B2FeO6V (R-3)
functional: r²SCAN+U
net spin moment: 0.30 μ_B/atom

BCFe2O6 (R32)
functional: r²SCAN
net spin moment: 0.00 μ_B/atom